{"formula": "an O vacancy with added NH near the interface of SiO2 on Si0.75Ge0.25(001) strained to Si", "case": "0.3 Å into the Si0.75Ge0.25 from interface 1", "xc": "r2SCAN meta-GGA", "remark": "one site in one model; not checked against measurements", "ΔE_pass vs. N2 and H2 molecules, Fermi level at the Si0.75Ge0.25 midgap (exothermic < 0) [eV]": -2.71, "passivation reaction energy (negative if exothermic) from NH3, releasing H2 (Fermi level at mid-gap of Si0.75Ge0.25) [eV]": -1.72}
{"formula": "indium(III) arsenide", "sg": "F-43m", "case": "(111)[11-2] shear with a fixed superimposed hydrostatic pressure of 4 GPa, other stresses relaxed to their hydrostatic values, stress and strain in excess of the hydrostatic preload", "xc": "RPBE", "true shear stress τ at γ = 21% [GPa]": 2.50, "true shear stress τ at γ = 24.5% [GPa]": 2.64, "true shear stress τ at γ = 28% [GPa]": 2.72, "true shear stress τ at γ = 31.5% [GPa]": 2.73, "true shear stress τ at γ = 35% [GPa]": 2.65}
{"formula": "a-Si2N2O whose surface holds 1.7 NH2, 3.4 OH and 3.4 NH per nm²", "case": "I atom (bonded to Hf; accepting an H bond from N; one of 3 alike) of intact adsorbed HfI4, coverage 0.85 × 10¹⁴ cm⁻²", "xc": "r2SCAN ΔSCF on r2SCAN+rVV10 geometries", "remark": "not checked against measurements; one small patch, and a learned potential made the glass; the surface is metastable, as it has a lower form; a bond of the surface opens", "I 3d5/2 core-electron binding energy shift (ΔCEBE) relative to I bound to Hf in an isolated HfI4 molecule [eV]": -2.52, "I 3d5/2 BE shift, initial-state part (reference: I bonded to Hf in gas-phase HfI4) [eV]": -1.68, "final-state component ΔE_final of the I 3d5/2 shift from I bonded to Hf in HfI4 gas [eV]": -0.84}
{"formula": "aqueous-phase germanium–silicon bond oxidation of GeH2(SiH3)-SiH3 (a model cluster for SiGe) with H2O2 as the oxidizing agent and H3O⁺ present", "case": "3 extra explicit H2O, preassociated etchant at 1 mol/L, concerted oxidation", "xc": "ωB97M-V/C-PCM//B3LYP-D4", "remark": "this method missed its lab check; ωB97M-V's barriers for Ge and SiGe are far above those from measured etch rates", "overall free-energy barrier ΔG‡ (25 °C, largest climb from the reactants or any earlier minimum) [kJ/mol]": 138.4, "common logarithm of the transition-state theory (TST) rate per bond per second with 1 molar pre-associated etchant at 25 °C": -11.5}
{"formula": "bare tetragonal SrTiO3(001), TiO2-ended", "case": "ordered monolayer of the alcohol C8H18O (R-OH → RO* + H*, R = octyl, H* on a surface anion), 4.95 molecules per square nanometre, with 3 in the computational cell", "xc": "optB88-vdW on rev-vdW-DF2 geometries", "remark": "this kind of calculation missed its lab check; such changes were mostly too negative", "work function change upon coating (vacuum level shift, no band bending) [eV]": -0.85}
{"formula": "aqueous cleavage of the Si-O bond of SiF-O at a corner of the prism Si6O9, on the edge between its two triangles, whose other corners bear H (a cluster model of SiO2) by water", "case": "neat H₂O, associative path, 3 added explicit H₂O", "xc": "ωB97M-V/C-PCM//B3LYP-D4", "remark": "this method missed its lab check", "relative Gibbs energy of the pre-reactive complex (25 °C, separated reactants as zero) [kJ/mol]": 25.5, "Gibbs free energy change at 25 °C from the separated reactants to transition state 1 (Si-O bond-forming step) [kJ/mol]": 42.0, "relative Gibbs energy of intermediate 1 (adduct, 25 °C, separated reactants = 0) [kJ/mol]": 37.5, "Gibbs free energy of the second transition state (H transfer) relative to the separated reactants at 25 °C [kJ/mol]": 55.8, "relative free energy at 25 °C of the adduct formed as the second intermediate, with the sum of the isolated reactants set to zero [kJ/mol]": 55.0, "free energy of the third transition state (2 hydrogen transfers) relative to the isolated reactants at 25 °C [kJ/mol]": 65.9}
{"formula": "wurtzite gallium(III) nitride", "sg": "P6_3mc", "case": "Cd_Ga-Cd_Ga, charge state -1, total spin 1/2, point group approx. Cs", "xc": "r2SCAN on HSE06 geometries", "integrated spin density summed over all Cd sites [electrons]": 0.06, "integrated spin density summed over all Ga sites [electrons]": -0.02, "integrated spin density summed over all N sites [electrons]": 0.95}
{"formula": "Mo(110) (clean)", "case": "band of the C-C stretch of CH bonded to two C and Mo (mixed with the bend of CH bonded to two C and Mo; bend of CH bonded to two C and two Mo; the 3rd highest in wavenumber of 3 such; one mode per cell) at the reacting site after the step aniline → NHPh* + H* (aniline dissociates at a bond to H), slab model with a cell area of 1.1 nm²", "xc": "DFT (PBEsol)", "remark": "such values missed their lab check in r2SCAN+rVV10; the product may have lower forms", "harmonic frequency [cm^-1]": 955}
{"formula": "interstitial H near the interface of Al2O3 on Si(001)", "case": "0.2 Å into the amorphous Al2O3 from interface 1, the upper (001) face of Si against Al2O3, bonded to 1 O at charge +1, bonded to 1 Si at charge -1", "xc": "TASK", "remark": "one site in one model; shallow levels aren't counted; includes a wider rearrangement of the stack; its depth differs with its charge", "equilibrium charge state at E_F = E_VBM of Si [e]": 1, "q(E_F = E_C), Si [e]": -1}
{"formula": "As-substituted zinc blende Al0.67Sc0.33N (2.08% of anion sites)", "case": "zero pressure, one Al32Sc16N47As SQS", "xc": "HSE06 on r2SCAN+rVV10 geometries", "remark": "this method missed its lab check", "calculated E_gap (counting any defect levels) [eV]": 3.06}
{"formula": "wurtzite aluminum nitride", "sg": "P6_3mc", "case": "Ge_Al-Zn_Al, charge state 0", "xc": "r2SCAN meta-GGA", "Bader charge on a single N atom at 3.4 Å from the defect centre [e]": -2.25, "Al Bader charge (mean of 2 atoms, 3.4 Å from defect centre) [e]": 2.41, "Al Bader charge (mean of 4 atoms, 4.1 Å from defect centre) [e]": 2.41, "Bader charge on a single Al atom at 4.6 Å from the defect centre [e]": 2.41}
{"formula": "amorphous In2O3", "case": "O atom (bonded to 3 In; 3.60 Å from the defect) at interstitial H (charge +1; as a hydroxyl; nearest metals In at 2.4 Å, In at 2.7 Å, In at 2.8 Å, In at 2.9 Å and In at 3.7 Å)", "xc": "r2SCAN meta-GGA", "remark": "such values missed their lab check; a learned potential made the glass", "¹⁷O quadrupole coupling constant (C_Q) [MHz]": 6.35, "asymmetry parameter η of the electric field gradient tensor": 0.19}
{"formula": "(110)-oriented Si slab terminated with one H per top atom and then given 9.6 F-for-H substitutions per nm²", "case": "recoil ejection of SiF from the surface, T = 0 K, supercell area 1.25 nm², outward normal recoil of the whole SiF species, with its Si atom 1.34 Å deeper than the topmost atom and 3 Si–Si bonds to the surface", "xc": "r2SCAN molecular dynamics", "remark": "not checked against measurements", "estimated outward kinetic energy of the ejected SiF after a recoil of 8.71 eV [eV]": 0.08, "estimated outward kinetic energy of the ejected SiF after a recoil of 9.189 eV [eV]": 0.72}
{"formula": "4H-SiC", "sg": "P63mc", "case": "B on C's site next to Be on Si's site, in its lowest form at each charge", "xc": "HSE06 hybrid DFT", "remark": "not checked against measurements", "change in charged-state formation energy at E_F = VBM, q = -2, hydrostatic ΔV/V = -1.5% [meV]": 87, "change in charged-state formation energy at E_F = VBM, q = -2, hydrostatic ΔV/V = +1.5% [meV]": -92, "strain-induced shift in formation energy under -2% in-plane biaxial strain on (001), q = -2, E_F = E_VBM [meV]": -18, "strain-induced shift in formation energy under +2% in-plane biaxial strain on (001), q = -2, E_F = E_VBM [meV]": -401, "formation energy at -1% strain under [100] uniaxial stress relative to the unstrained crystal, charge state -2, energetically most favourable orientation, Fermi level at the valence band maximum [meV]": -121, "formation energy at +1% strain under [100] uniaxial stress relative to the unstrained crystal, charge state -2, energetically most favourable orientation, Fermi level at the valence band maximum [meV]": -139}
{"formula": "wz-AlN:Zn,Zr with 16.7% Zn and 16.7% Zr as percentages of all cation sites", "case": "(0001) epitaxial film, +1% biaxial strain, alloy modeled by one Al32Zn8Zr8N48 SQS, polarization reversal of 48 formula units along the lowest path found without constraints", "xc": "DFT (PBEsol)", "remark": "not checked against measurements", "transition-state energy for polarization switching, relative to the initial polar state [meV per formula unit]": 62.5}
{"formula": "an N vacancy with added H near the interface of HfO2 on GaN(0001)", "case": "1.5 Å into the GaN from interface 1, the Ga face, (0001), of GaN against HfO2", "xc": "r2SCAN meta-GGA", "remark": "one site in one model; one charge is only metastable; includes a wider rearrangement of the stack; its depth differs with its charge; the same calculation in HSE06 missed its lab check", "thermodynamic charge-state transition energy (0/-1) from the valence band top of GaN [eV]": 2.78, "thermodynamic charge-state transition energy (0/-2) from the valence band top of GaN [eV]": 2.70, "thermodynamic charge-state transition energy (-1/-2) from the valence band top of GaN [eV]": 2.61}